Relaxed structures from a DFT study of these cases:
- the reaction Al(OiPr)* + F* + iPrOH(g) → Al(OiPr)2* + HF(g) at a top Al atom (originally bonded to 3 F and 3 O) on fluorinated α-Al2O3(0001), with 10.2 F per nm²
- the reaction Al(OiPr)2* + F* → Al vacancy + AlF(OiPr)2(g) at a top Al atom (originally bonded to 3 F and 3 O) on fluorinated α-Al2O3(0001), with 10.2 F per nm²
- the reaction Al* + 3 F* → Al vacancy + AlF3(g) at a top Al atom (originally bonded to 3 F and 3 O) on fluorinated α-Al2O3(0001), with 10.2 F per nm²
- the reaction Al* + 3 F* + 2 iPrOH(g) → Al vacancy + AlF(OiPr)2(g) + 2 HF(g) at a top Al atom (originally bonded to 3 F and 3 O) on fluorinated α-Al2O3(0001), with 10.2 F per nm²
- a top Al atom (originally bonded to 3 F and 3 O) carrying 1 OiPr (the surface has 1 F fewer) on fluorinated α-Al2O3(0001), with 10.2 F per nm²
- a top Al atom (originally bonded to 3 F and 3 O) carrying 2 OiPr (the surface has 2 F fewer) on fluorinated α-Al2O3(0001), with 10.2 F per nm²

They can include metastable forms and reference structures, such as a clean host or a free molecule. Learned potentials proposed many of the starting structures, and made any amorphous part.

A slab (Al56C6F26H14O72), relaxed in r2SCAN+rVV10 with the first 42 atoms held:
174
Lattice="12.5758 0 0 -6.2879 10.891 0 0 0 30" pbc="T T F"
F 8.126 1.446 6.001
F 3.639 3.002 6.001
F -0.848 4.56 6
F 7.23 6.113 6.001
F 2.74 7.672 6
F -1.755 9.225 6
F 6.331 10.783 6
Al 0.031 0.167 7.603
Al 8.114 1.724 7.604
Al 3.624 3.28 7.603
Al -0.867 4.836 7.604
Al 7.217 6.391 7.604
Al 2.726 7.947 7.604
Al -1.766 9.503 7.603
F 8.436 0.029 8.319
F 3.944 1.584 8.319
F -0.547 3.14 8.318
F 7.538 4.697 8.318
F 3.046 6.253 8.318
F -1.445 7.808 8.318
F 6.639 9.364 8.318
O 11.106 0.622 8.385
O 1.325 1.072 8.357
O 6.614 2.178 8.385
O 9.409 2.628 8.357
O 2.123 3.734 8.385
O 4.918 4.184 8.357
O -2.368 5.29 8.385
O 0.427 5.74 8.357
O 5.716 6.846 8.385
O -4.065 7.295 8.357
O 1.225 8.402 8.385
O 4.02 8.852 8.357
O -3.267 9.957 8.384
O -0.472 10.407 8.357
Al 5.508 1.033 9.221
Al 1.017 2.589 9.221
Al 9.102 4.145 9.221
Al 4.61 5.701 9.221
Al 0.118 7.257 9.221
Al -4.372 8.813 9.221
Al 3.712 10.369 9.221
Al 2.673 0.477 9.539
Al 10.746 2.034 9.533
Al 1.764 5.134 9.55
Al -2.727 6.691 9.543
Al 5.359 8.243 9.534
Al 0.867 9.807 9.542
Al 6.252 3.582 9.552
O -0.201 1.677 10.449
O 4.298 0.109 10.478
O 6.814 0.523 10.499
O 9.608 0.902 10.459
O 2.328 2.085 10.489
O 5.125 2.453 10.486
O 7.878 3.228 10.463
O 10.411 3.646 10.484
O 0.627 4.015 10.481
O 3.385 4.777 10.469
O 5.915 5.196 10.478
O 8.715 5.572 10.477
O -1.108 6.339 10.475
O 1.418 6.752 10.487
O 4.221 7.12 10.466
O 6.99 7.886 10.459
O -3.061 8.31 10.488
O -0.269 8.687 10.481
O 2.492 9.437 10.463
O 5.021 9.85 10.467
O -4.75 10.239 10.457
Al 0.021 0.018 11.237
Al 8.092 1.577 11.299
Al 3.608 3.126 11.33
Al -0.892 4.683 11.321
Al 7.188 6.227 11.305
Al 2.711 7.769 11.293
Al -1.779 9.353 11.293
Al 0.897 2.611 11.826
Al 8.951 4.179 11.826
Al 4.469 5.685 11.828
Al -0.017 7.245 11.827
Al -4.479 8.795 11.801
Al 3.579 10.344 11.782
Al 5.391 1.056 11.86
O 11.183 0.482 12.543
O 8.387 0.142 12.638
O 1.09 0.951 12.629
O 9.195 2.529 12.61
O 4.701 4.057 12.639
O 0.2 5.606 12.644
O 5.771 6.73 12.62
O 8.304 7.161 12.637
O 1.273 8.3 12.636
O 3.792 8.695 12.63
O 6.585 9.453 12.602
O -3.204 9.857 12.627
O 3.869 1.676 12.674
O 6.706 2.053 12.681
O -0.636 3.232 12.667
O 2.189 3.604 12.66
O 7.44 4.804 12.66
O -2.306 5.147 12.679
O 2.956 6.354 12.667
O -1.521 7.921 12.676
O -0.68 10.288 12.717
Al 10.763 2.063 13.424
Al 5.443 8.311 13.526
Al 0.97 9.905 13.527
Al 2.687 0.564 13.55
Al 1.804 5.199 13.65
Al -2.677 6.783 13.634
Al 6.304 3.669 13.68
Al 6.195 10.812 13.793
Al 8.073 1.627 13.925
Al 3.547 3.121 13.945
Al -0.964 4.658 13.945
Al 7.118 6.242 13.903
Al 2.595 7.777 13.887
Al -1.888 9.33 13.885
O 5.064 9.705 14.635
F 7.013 0.4 14.711
O 9.649 1.127 14.74
O -0.49 1.452 14.72
F 5.099 2.745 14.745
F 8.705 5.712 14.7
O 6.79 7.792 14.732
F -2.274 10.816 14.734
O 2.47 1.967 14.797
O 7.725 3.122 14.818
F 0.585 4.257 14.758
O 3.188 4.655 14.787
O 6.004 5.154 14.774
O -1.316 6.207 14.79
O 1.485 6.687 14.757
F 4.155 7.241 14.816
O -3.033 8.269 14.76
O 2.28 9.313 14.78
O 10.559 3.487 14.93
F -0.346 8.843 14.851
O -4.901 10.603 14.916
Al 3.596 10.322 15.31
Al 4.484 5.553 15.508
Al -0.022 7.13 15.502
Al -4.566 8.84 15.456
Al 1.062 1.46 15.603
Al 8.951 3.965 15.755
Al 10.873 1.886 16.093
O 10.48 0.191 16.821
O 0.029 2.062 16.949
F 9.58 2.672 16.987
F 8.657 4.981 17.031
H 4.949 8.498 17.007
F 4.393 5.794 17.135
F 0.012 7.329 17.134
F -4.655 9.03 17.103
H 2.202 3.622 17.195
H -0.101 4.694 17.477
H 3.357 8.746 17.791
H 2.508 2.002 17.893
C 4.436 8.926 17.87
C 1.98 2.954 18.033
C 4.729 10.404 17.997
H 5.813 10.555 17.987
C 0.488 2.743 18.168
C -0.282 4.033 18.327
H -1.355 3.862 18.419
H 4.795 8.381 18.743
H 2.388 3.411 18.934
H 0.273 2.06 18.996
C 10.402 0.145 19.226
H 10.578 1.223 19.249
H 0.05 4.556 19.224
H 3.035 10.872 19.237
H 4.544 10.598 20.127

A slab (Al56C6F26H14O72), relaxed in r2SCAN+rVV10 with the first 42 atoms held:
174
Lattice="12.5758 0 0 -6.2879 10.891 0 0 0 30" pbc="T T F"
F 8.126 1.446 6.001
F 3.639 3.002 6.001
F -0.848 4.56 6
F 7.23 6.113 6.001
F 2.74 7.672 6
F -1.755 9.225 6
F 6.331 10.783 6
Al 0.031 0.167 7.603
Al 8.114 1.724 7.604
Al 3.624 3.28 7.603
Al -0.867 4.836 7.604
Al 7.217 6.391 7.604
Al 2.726 7.947 7.604
Al -1.766 9.503 7.603
F 8.436 0.029 8.319
F 3.944 1.584 8.319
F -0.547 3.14 8.318
F 7.538 4.697 8.318
F 3.046 6.253 8.318
F -1.445 7.808 8.318
F 6.639 9.364 8.318
O 11.106 0.622 8.385
O 1.325 1.072 8.357
O 6.614 2.178 8.385
O 9.409 2.628 8.357
O 2.123 3.734 8.385
O 4.918 4.184 8.357
O -2.368 5.29 8.385
O 0.427 5.74 8.357
O 5.716 6.846 8.385
O -4.065 7.295 8.357
O 1.225 8.402 8.385
O 4.02 8.852 8.357
O -3.267 9.957 8.384
O -0.472 10.407 8.357
Al 5.508 1.033 9.221
Al 1.017 2.589 9.221
Al 9.102 4.145 9.221
Al 4.61 5.701 9.221
Al 0.118 7.257 9.221
Al -4.372 8.813 9.221
Al 3.712 10.369 9.221
Al 2.673 0.478 9.539
Al 10.746 2.034 9.533
Al -2.727 6.691 9.543
Al 5.359 8.243 9.534
Al 0.867 9.807 9.541
Al 6.252 3.582 9.552
Al 1.764 5.134 9.55
O -0.201 1.676 10.448
O 4.298 0.109 10.477
O 6.814 0.524 10.499
O 9.607 0.902 10.459
O 2.329 2.085 10.489
O 5.125 2.453 10.487
O 7.878 3.228 10.464
O 10.411 3.646 10.483
O 0.627 4.015 10.481
O 3.385 4.778 10.469
O 5.915 5.196 10.478
O 8.714 5.572 10.477
O -1.108 6.339 10.474
O 1.418 6.752 10.487
O 4.221 7.12 10.466
O 6.99 7.886 10.458
O -3.061 8.31 10.488
O -0.269 8.687 10.48
O 2.492 9.437 10.463
O 5.021 9.85 10.466
O -4.75 10.239 10.456
Al 0.02 0.018 11.235
Al 8.093 1.577 11.299
Al 3.608 3.126 11.331
Al -0.892 4.683 11.32
Al 7.188 6.227 11.306
Al 2.711 7.769 11.293
Al -1.779 9.353 11.292
Al 0.898 2.611 11.826
Al 8.951 4.18 11.826
Al 4.469 5.685 11.828
Al -0.017 7.245 11.827
Al -4.479 8.795 11.801
Al 3.579 10.344 11.782
Al 5.392 1.057 11.861
O 11.183 0.483 12.542
O 8.387 0.142 12.639
O 1.091 0.951 12.628
O 9.194 2.529 12.61
O 4.701 4.056 12.639
O 0.2 5.606 12.643
O 5.771 6.73 12.621
O 8.304 7.161 12.637
O 1.273 8.299 12.635
O 3.792 8.695 12.63
O 6.584 9.453 12.601
O -3.203 9.857 12.627
O 3.869 1.676 12.675
O 6.706 2.054 12.682
O -0.636 3.232 12.663
O 2.19 3.603 12.66
O 7.44 4.804 12.661
O -2.306 5.148 12.678
O 2.955 6.354 12.668
O -1.521 7.921 12.674
O -0.679 10.289 12.718
Al 10.764 2.065 13.422
Al 2.688 0.563 13.55
Al 5.442 8.311 13.526
Al 0.97 9.905 13.527
Al -2.677 6.783 13.633
Al 6.304 3.67 13.682
Al 1.804 5.198 13.65
Al 6.194 10.812 13.79
Al 8.074 1.629 13.926
Al 3.547 3.121 13.947
Al -0.962 4.659 13.943
Al 7.118 6.243 13.904
Al 2.594 7.775 13.887
Al -1.886 9.33 13.884
O 5.063 9.707 14.633
F 7.015 0.401 14.713
O 9.651 1.128 14.741
O -0.488 1.452 14.718
F 5.1 2.745 14.746
F 0.586 4.255 14.749
F 8.705 5.712 14.699
O 6.791 7.793 14.733
F -2.274 10.815 14.735
O 2.471 1.966 14.802
O 7.728 3.122 14.822
O 3.188 4.656 14.788
O 6.003 5.155 14.775
O -1.315 6.206 14.79
O 1.484 6.686 14.759
F 4.154 7.243 14.817
O -3.031 8.268 14.759
F -0.346 8.842 14.849
O 2.278 9.312 14.779
O 10.559 3.486 14.923
O -4.901 10.6 14.912
Al 3.594 10.321 15.309
Al 4.482 5.555 15.511
Al -0.023 7.128 15.506
Al -4.563 8.84 15.455
Al 1.064 1.448 15.603
Al 8.956 3.968 15.754
Al 10.874 1.883 16.09
O 10.468 0.19 16.822
O 0.029 2.046 16.946
F 9.614 2.693 17.003
F 8.656 4.984 17.029
H 5.121 8.555 17.027
F 4.398 5.8 17.137
F 0.011 7.345 17.136
F -4.644 9.039 17.101
H 0.713 4.634 17.366
H 2.506 2.898 17.536
H 3.438 8.653 17.633
C 4.485 8.915 17.836
H -0.925 4.316 17.987
C 4.633 10.407 18.034
C 0.47 2.668 18.198
C 0.14 4.143 18.155
H 5.693 10.651 18.153
H 2.159 1.315 18.306
C 1.951 2.391 18.333
H 4.778 8.371 18.734
H -0.087 2.168 18.996
H 0.405 4.615 19.102
H 2.774 10.665 19.081
C 10.114 0.046 19.199
H 10.176 1.134 19.265
H 2.335 2.774 19.279
H 4.192 10.509 20.133
